DFT results

Formula; Symmetry; Functional; Remark; Result
Rb2LiGaF6; Fm-3m, cubic; HSE06; -; "theoretical minimum direct band gap 8.85 eV; theoretical electronic band gap E_g with SOC included 8.84 eV"
GaSiO3; P-31m, trigonal; HSE06; -; theoretical minimum direct band gap 5.52 eV
chernovite-(Y) (yttrium arsenate); -; r2SCAN; -; theoretical minimum direct band gap 4.87 eV
SmBN2; R-3c; HSE06; 4f levels left out; "theoretical minimum direct band gap 3.35 eV; theoretical electronic band gap E_g with SOC included 3.29 eV"